Relaxed structures from a DFT study of these cases:
- the reaction Fe(OCH3)2* + CH3OH(g) → Fe(OCH3)3* + H* (on O) at a top Fe atom (originally bonded to 5 O) on bare α-Fe2O3(01-12)
- the reaction Fe(OCH3)3* + 3 H* (on O) → Fe vacancy holding 3 H + Fe(OCH3)3(g) at a top Fe atom (originally bonded to 5 O) on bare α-Fe2O3(01-12)
- the reaction Fe* + 3 CH3OH(g) → Fe vacancy holding 3 H + Fe(OCH3)3(g) at a top Fe atom (originally bonded to 5 O) on bare α-Fe2O3(01-12)
- the etch reaction 1/2 Fe2O3(s) + 3 CH3OH(g) → Fe(OCH3)3(g) + 1.5 H2O(g) of bulk Fe2O3 (R-3c)
- a top Fe atom (originally bonded to 5 O) carrying 2 OCH3 (the surface has 2 H on its O atoms) on bare α-Fe2O3(01-12)
- a top Fe atom (originally bonded to 5 O) carrying 3 OCH3 (the surface has 3 H on its O atoms) on bare α-Fe2O3(01-12)

They can include metastable forms and reference structures, such as a clean host or a free molecule. Learned potentials proposed many of the starting structures, and made any amorphous part.

A slab (3 C, 60 Fe, 12 H and 93 O atoms), relaxed in r2SCAN+rVV10 with the first 50 atoms held:
168
Lattice="11.3597 0 0 0.7456 11.8824 0 0 0 30" pbc="T T F"
O 6.756 0.322 6.004
O 8.846 2.264 6
O 2.361 2.699 6.004
O 4.451 4.641 6
O 9.326 5.075 6.004
O 11.416 7.017 6
O 4.932 7.452 6.004
O 7.021 9.393 6
O 11.896 9.828 6.004
O 2.627 11.77 6
Fe 8.543 0.451 6.428
Fe 1.007 1.45 6.427
Fe 4.148 2.827 6.428
Fe 7.972 3.827 6.427
Fe 11.113 5.204 6.428
Fe 3.577 6.203 6.427
Fe 6.718 7.58 6.428
Fe 10.542 8.58 6.427
Fe 2.323 9.957 6.428
Fe 6.147 10.956 6.427
O 10.634 0.677 7.007
O 4.448 0.952 7.003
O 6.24 3.054 7.007
O 11.413 3.328 7.003
O 1.845 5.43 7.007
O 7.018 5.705 7.003
O 8.81 7.807 7.007
O 2.623 8.081 7.003
O 4.415 10.183 7.007
O 9.588 10.458 7.003
Fe 2.974 0.043 7.816
Fe 6.285 1.32 7.816
Fe 9.939 2.419 7.816
Fe 1.891 3.697 7.816
Fe 5.544 4.796 7.816
Fe 8.855 6.073 7.816
Fe 1.149 7.172 7.816
Fe 4.461 8.45 7.816
Fe 8.114 9.549 7.816
Fe 11.426 10.826 7.816
O 8.187 1.076 8.26
O 1.725 1.498 8.261
O 3.792 3.453 8.26
O 8.69 3.874 8.261
O 10.757 5.829 8.26
O 4.295 6.251 8.261
O 6.363 8.206 8.26
O 11.26 8.627 8.261
O 1.968 10.582 8.26
O 6.865 11.004 8.261
O 5.608 1.511 9.608
O 10.473 1.959 9.607
O 1.214 3.895 9.604
O 6.083 4.331 9.609
O 8.177 6.268 9.611
O 1.678 6.717 9.606
O 3.776 8.649 9.607
O 8.643 9.079 9.605
O 10.746 11.019 9.603
O 4.253 11.465 9.615
Fe 8.858 0.629 9.986
Fe 0.99 1.8 9.989
Fe 4.46 3.007 9.98
Fe 7.97 4.18 9.989
Fe 11.412 5.392 9.983
Fe 3.557 6.575 9.982
Fe 7.017 7.766 9.987
Fe 10.522 8.958 9.982
Fe 2.633 10.15 9.987
Fe 6.141 11.314 9.986
O 3.713 4.809 10.742
O 6.259 9.552 10.728
O 1.134 0.05 10.766
O 2.909 2.163 10.751
O 8.101 2.424 10.768
O 9.871 4.54 10.757
O 5.468 6.924 10.753
O 10.669 7.19 10.752
O 1.079 9.311 10.76
O 8.047 11.668 10.752
Fe 3.087 0.395 11.52
Fe 6.54 1.564 11.521
Fe 10.013 2.79 11.538
Fe 2.159 3.965 11.484
Fe 5.643 5.161 11.491
Fe 9.094 6.367 11.514
Fe 1.205 7.563 11.517
Fe 4.72 8.732 11.528
Fe 8.181 9.892 11.516
Fe 11.703 11.08 11.564
O 4.954 0.256 11.92
O 9.811 0.716 11.879
O 0.542 2.654 11.889
O 5.405 3.075 11.891
O 7.511 5.014 11.898
O 1.012 5.465 11.87
O 3.093 7.4 11.883
O 7.961 7.845 11.913
O 10.067 9.791 11.886
O 3.568 10.222 11.915
O 2.328 0.724 13.236
O 2.822 3.525 13.224
O 4.895 5.453 13.22
O 9.784 5.864 13.222
O 7.414 10.136 13.209
O 7.215 1.125 13.257
O 9.287 3.056 13.309
O 11.831 7.869 13.25
O 5.357 8.272 13.261
O 0.958 10.636 13.317
Fe 9.138 0.94 13.648
Fe 11.674 5.683 13.619
Fe 3.68 6.913 13.629
Fe 1.125 2.198 13.661
Fe 4.71 3.3 13.659
Fe 8.076 4.554 13.686
Fe 10.492 9.437 13.724
Fe 2.821 10.459 13.697
Fe 6.324 11.533 13.697
Fe 7.359 8.203 13.776
O 10.963 1.385 14.488
O 4.814 1.547 14.533
O 6.575 3.67 14.484
O 0.446 3.989 14.469
O 2.171 6.042 14.473
O 7.339 6.358 14.493
O 9.19 8.343 14.481
O 2.906 8.702 14.506
O 4.742 10.789 14.517
O 10.044 11.149 14.483
Fe 6.747 1.818 15.008
Fe 5.641 5.552 15.047
Fe 9.416 6.536 15.046
Fe 1.245 7.786 15.002
Fe 4.87 8.884 15.044
Fe 3.082 0.759 15.058
Fe 2.485 4.16 15.067
Fe 10.168 3.248 15.157
Fe 11.941 11.469 15.232
H 8.222 11.407 15.375
O 2.2 2.336 15.478
O 4.273 4.286 15.479
O 9.101 4.732 15.475
O 11.204 6.651 15.533
O 4.679 7.058 15.479
O 2.431 11.429 15.484
O 7.322 11.762 15.524
O 8.542 1.835 15.602
O 6.667 8.963 15.651
O 11.716 9.41 15.668
H 6.976 9.877 15.78
H 10.997 9.253 16.291
O 10.601 2.86 17.087
O 11.265 11.821 17.083
Fe 9.326 1.426 17.226
H 11.382 4.728 17.477
H 6.227 1.175 18.019
H 6.751 2.88 17.951
C 10.783 3.957 17.971
H 1.327 10.674 18.047
H 0.841 0.546 18.144
H 9.822 4.4 18.249
C 0.829 11.639 18.158
C 6.843 1.938 18.513
O 8.18 1.518 18.611
H 11.299 3.616 18.872
H 11.651 11.659 19.11
H 6.436 2.109 19.515

A slab (3 C, 60 Fe, 12 H and 93 O atoms), relaxed in r2SCAN+rVV10 with the first 50 atoms held:
168
Lattice="11.3597 0 0 0.7456 11.8824 0 0 0 30" pbc="T T F"
O 6.756 0.322 6.004
O 8.846 2.264 6
O 2.361 2.699 6.004
O 4.451 4.641 6
O 9.326 5.075 6.004
O 11.416 7.017 6
O 4.932 7.452 6.004
O 7.021 9.393 6
O 11.896 9.828 6.004
O 2.627 11.77 6
Fe 8.543 0.451 6.428
Fe 1.007 1.45 6.427
Fe 4.148 2.827 6.428
Fe 7.972 3.827 6.427
Fe 11.113 5.204 6.428
Fe 3.577 6.203 6.427
Fe 6.718 7.58 6.428
Fe 10.542 8.58 6.427
Fe 2.323 9.957 6.428
Fe 6.147 10.956 6.427
O 10.634 0.677 7.007
O 4.448 0.952 7.003
O 6.24 3.054 7.007
O 11.413 3.328 7.003
O 1.845 5.43 7.007
O 7.018 5.705 7.003
O 8.81 7.807 7.007
O 2.623 8.081 7.003
O 4.415 10.183 7.007
O 9.588 10.458 7.003
Fe 2.974 0.043 7.816
Fe 6.285 1.32 7.816
Fe 9.939 2.419 7.816
Fe 1.891 3.697 7.816
Fe 5.544 4.796 7.816
Fe 8.855 6.073 7.816
Fe 1.149 7.172 7.816
Fe 4.461 8.45 7.816
Fe 8.114 9.549 7.816
Fe 11.426 10.826 7.816
O 8.187 1.076 8.26
O 1.725 1.498 8.261
O 3.792 3.453 8.26
O 8.69 3.874 8.261
O 10.757 5.829 8.26
O 4.295 6.251 8.261
O 6.363 8.206 8.26
O 11.26 8.627 8.261
O 1.968 10.582 8.26
O 6.865 11.004 8.261
O 5.608 1.511 9.609
O 10.473 1.96 9.608
O 1.214 3.895 9.605
O 6.083 4.33 9.609
O 8.177 6.268 9.611
O 1.678 6.716 9.605
O 3.776 8.65 9.606
O 8.642 9.079 9.605
O 10.746 11.019 9.603
O 4.253 11.465 9.615
Fe 8.859 0.629 9.985
Fe 0.99 1.8 9.989
Fe 4.46 3.007 9.98
Fe 7.97 4.18 9.989
Fe 11.412 5.392 9.983
Fe 3.557 6.575 9.982
Fe 7.017 7.765 9.987
Fe 10.522 8.958 9.982
Fe 2.633 10.151 9.987
Fe 6.142 11.314 9.986
O 3.713 4.809 10.742
O 6.26 9.552 10.727
O 1.135 0.05 10.766
O 2.909 2.163 10.751
O 8.101 2.423 10.769
O 9.871 4.54 10.758
O 5.468 6.924 10.754
O 10.668 7.189 10.751
O 1.079 9.311 10.76
O 8.047 11.668 10.752
Fe 3.087 0.395 11.52
Fe 6.54 1.564 11.522
Fe 10.013 2.79 11.539
Fe 2.159 3.965 11.485
Fe 5.642 5.161 11.493
Fe 9.094 6.366 11.514
Fe 1.204 7.563 11.516
Fe 4.721 8.732 11.528
Fe 8.181 9.891 11.516
Fe 11.704 11.079 11.562
O 4.955 0.256 11.921
O 9.811 0.715 11.877
O 0.541 2.654 11.89
O 5.406 3.075 11.892
O 7.511 5.014 11.898
O 1.012 5.465 11.87
O 3.092 7.4 11.882
O 7.96 7.845 11.913
O 10.067 9.79 11.885
O 3.568 10.223 11.914
O 2.328 0.724 13.236
O 2.823 3.525 13.224
O 4.896 5.454 13.22
O 9.784 5.864 13.221
O 11.831 7.869 13.249
O 7.413 10.136 13.209
O 7.218 1.124 13.258
O 9.285 3.052 13.313
O 5.356 8.271 13.261
O 0.958 10.635 13.315
Fe 9.141 0.939 13.647
Fe 11.674 5.682 13.619
Fe 3.68 6.914 13.627
Fe 1.123 2.198 13.662
Fe 4.712 3.299 13.661
Fe 8.076 4.554 13.686
Fe 10.492 9.436 13.722
Fe 2.82 10.459 13.697
Fe 6.324 11.533 13.699
Fe 7.359 8.203 13.776
O 10.96 1.385 14.487
O 4.816 1.546 14.534
O 6.577 3.667 14.481
O 0.444 3.989 14.47
O 2.172 6.042 14.473
O 7.339 6.358 14.494
O 9.19 8.344 14.48
O 2.906 8.701 14.504
O 4.743 10.788 14.517
O 10.043 11.148 14.479
Fe 6.753 1.817 15.007
Fe 5.639 5.555 15.05
Fe 9.415 6.537 15.045
Fe 1.245 7.786 15.001
Fe 4.87 8.884 15.044
Fe 3.083 0.759 15.058
Fe 2.485 4.16 15.065
Fe 10.166 3.247 15.16
Fe 11.941 11.469 15.231
H 8.223 11.409 15.381
O 2.199 2.336 15.477
O 4.273 4.286 15.478
O 9.102 4.734 15.474
O 11.204 6.651 15.531
O 4.678 7.06 15.482
O 2.432 11.427 15.482
O 7.322 11.761 15.528
O 8.536 1.835 15.628
O 6.668 8.962 15.651
O 11.715 9.409 15.665
H 6.976 9.877 15.778
H 10.993 9.251 16.286
O 10.608 2.86 17.086
O 11.269 11.822 17.071
Fe 9.336 1.433 17.248
H 11.388 4.74 17.418
C 10.86 3.95 17.961
H 1.286 10.618 18.031
H 6.395 1.018 18.053
H 0.825 0.481 18.196
C 0.8 11.588 18.163
H 9.926 4.368 18.346
O 8.323 1.392 18.729
H 11.476 3.608 18.797
C 6.932 1.496 18.885
H 6.622 2.546 18.946
H 11.595 11.586 19.099
H 6.629 0.996 19.81

A slab (3 C, 60 Fe, 12 H and 93 O atoms), relaxed in r2SCAN+rVV10 with the first 50 atoms held:
168
Lattice="11.3597 0 0 0.7456 11.8824 0 0 0 30" pbc="T T F"
O 6.756 0.322 6.004
O 8.846 2.264 6
O 2.361 2.699 6.004
O 4.451 4.641 6
O 9.326 5.075 6.004
O 11.416 7.017 6
O 4.932 7.452 6.004
O 7.021 9.393 6
O 11.896 9.828 6.004
O 2.627 11.77 6
Fe 8.543 0.451 6.428
Fe 1.007 1.45 6.427
Fe 4.148 2.827 6.428
Fe 7.972 3.827 6.427
Fe 11.113 5.204 6.428
Fe 3.577 6.203 6.427
Fe 6.718 7.58 6.428
Fe 10.542 8.58 6.427
Fe 2.323 9.957 6.428
Fe 6.147 10.956 6.427
O 10.634 0.677 7.007
O 4.448 0.952 7.003
O 6.24 3.054 7.007
O 11.413 3.328 7.003
O 1.845 5.43 7.007
O 7.018 5.705 7.003
O 8.81 7.807 7.007
O 2.623 8.081 7.003
O 4.415 10.183 7.007
O 9.588 10.458 7.003
Fe 2.974 0.043 7.816
Fe 6.285 1.32 7.816
Fe 9.939 2.419 7.816
Fe 1.891 3.697 7.816
Fe 5.544 4.796 7.816
Fe 8.855 6.073 7.816
Fe 1.149 7.172 7.816
Fe 4.461 8.45 7.816
Fe 8.114 9.549 7.816
Fe 11.426 10.826 7.816
O 8.187 1.076 8.26
O 1.725 1.498 8.261
O 3.792 3.453 8.26
O 8.69 3.874 8.261
O 10.757 5.829 8.26
O 4.295 6.251 8.261
O 6.363 8.206 8.26
O 11.26 8.627 8.261
O 1.968 10.582 8.26
O 6.865 11.004 8.261
O 5.607 1.515 9.605
O 10.479 1.957 9.608
O 1.211 3.889 9.612
O 6.082 4.337 9.605
O 8.178 6.272 9.608
O 1.67 6.709 9.606
O 3.774 8.644 9.604
O 8.646 9.082 9.61
O 10.751 11.018 9.607
O 4.251 11.466 9.61
Fe 8.86 0.626 9.985
Fe 0.999 1.799 9.99
Fe 4.454 3.012 9.981
Fe 7.971 4.185 9.987
Fe 11.418 5.395 9.985
Fe 3.542 6.579 9.979
Fe 7.02 7.769 9.984
Fe 10.53 8.959 9.985
Fe 2.643 10.145 9.984
Fe 6.129 11.305 9.985
O 3.701 4.81 10.744
O 6.26 9.545 10.733
O 8.048 11.667 10.747
O 1.153 0.049 10.77
O 2.911 2.166 10.763
O 8.106 2.425 10.756
O 9.873 4.543 10.75
O 5.465 6.929 10.757
O 10.666 7.192 10.75
O 1.084 9.309 10.759
Fe 3.067 0.422 11.542
Fe 6.548 1.575 11.495
Fe 10.041 2.781 11.513
Fe 2.137 3.971 11.506
Fe 5.626 5.166 11.482
Fe 9.105 6.366 11.511
Fe 1.185 7.56 11.549
Fe 8.196 9.897 11.514
Fe 4.743 8.701 11.558
Fe 11.703 11.071 11.556
O 4.948 0.254 11.888
O 9.813 0.71 11.884
O 0.555 2.628 11.916
O 5.411 3.082 11.869
O 7.5 5.028 11.882
O 0.996 5.469 11.899
O 3.083 7.402 11.88
O 7.953 7.838 11.912
O 10.071 9.784 11.911
O 3.61 10.218 11.899
O 7.202 1.088 13.248
O 9.278 3.084 13.236
O 2.812 3.512 13.23
O 4.879 5.461 13.213
O 9.768 5.861 13.232
O 11.782 7.909 13.237
O 7.398 10.132 13.208
O 2.386 0.676 13.344
O 5.333 8.259 13.319
O 1.078 10.719 13.25
Fe 4.707 3.306 13.629
Fe 3.636 6.908 13.628
Fe 6.334 11.57 13.625
Fe 9.116 0.92 13.655
Fe 1.134 2.143 13.714
Fe 8.075 4.605 13.656
Fe 11.673 5.64 13.691
Fe 7.283 8.196 13.728
Fe 2.965 10.507 13.654
Fe 10.402 9.345 13.781
O 4.88 1.583 14.448
O 6.582 3.706 14.448
O 10.986 1.3 14.532
O 0.38 3.917 14.494
O 2.162 6.033 14.465
O 7.317 6.358 14.533
O 9.093 8.291 14.508
O 2.887 8.709 14.472
O 10.001 11.112 14.455
O 4.81 10.803 14.586
Fe 6.842 1.885 15
Fe 5.626 5.512 15.037
Fe 1.154 7.927 15.012
Fe 11.891 11.272 15.023
Fe 10.009 3.133 15.062
Fe 2.469 4.173 15.061
Fe 9.417 6.5 15.066
Fe 3.255 0.867 15.245
Fe 4.719 8.797 15.218
O 8.609 1.9 15.487
O 2.192 2.363 15.504
O 4.266 4.252 15.469
O 9.127 4.69 15.504
O 11.214 6.637 15.482
O 11.689 9.478 15.543
H 8.168 11.349 15.472
O 4.665 6.988 15.557
O 7.309 11.807 15.575
O 6.686 9.07 15.677
O 2.418 11.411 15.652
H 6.998 8.431 16.329
H 2.741 10.758 16.299
Fe 6.009 10.79 16.73
O 4.176 0.541 16.977
O 4.364 9.657 16.978
H 5.597 2.068 17.118
H 8.905 9.953 17.532
C 4.731 1.643 17.661
H 3.993 2.443 17.752
H 3.327 8.229 18.051
H 8.805 11.62 18.127
C 4.199 8.88 18.158
O 7.032 10.555 18.205
H 5.076 8.253 18.348
C 8.433 10.6 18.286
H 5.081 1.332 18.649
H 4.053 9.542 19.014
H 8.755 10.264 19.277

A molecule (3 C, 1 Fe, 9 H and 3 O atoms, net moment 5 μB), relaxed in r2SCAN+rVV10:
16
pbc="F F F"
Fe 0.005 -0.011 0.007
O 1.469 0.679 -0.768
C 2.048 1.951 -0.642
H 3.073 1.859 -0.268
H 2.089 2.44 -1.621
H 1.486 2.597 0.043
O -0.504 -1.688 -0.373
C 0.07 -2.642 -1.229
H -0.652 -2.934 -1.998
H 0.972 -2.264 -1.725
H 0.339 -3.539 -0.66
O -0.951 0.987 1.15
C -2.12 0.694 1.869
H -1.921 0.75 2.944
H -2.896 1.429 1.631
H -2.508 -0.306 1.641

A molecule (3 C, 1 Fe, 9 H and 3 O atoms, net moment 5 μB), relaxed in r2SCAN+rVV10:
16
pbc="F F F"
Fe 0.134 0.436 -0.418
O -0.919 -0.84 0.274
C -0.869 -1.69 1.386
H -0.237 -2.563 1.184
H -0.475 -1.182 2.274
H -1.877 -2.049 1.62
O 1.723 0.932 0.258
C 2.439 0.456 1.365
H 2.511 1.237 2.13
H 1.977 -0.429 1.822
H 3.457 0.189 1.062
O -0.43 1.297 -1.89
C -1.616 1.087 -2.611
H -1.378 0.795 -3.64
H -2.245 0.307 -2.166
H -2.194 2.017 -2.651
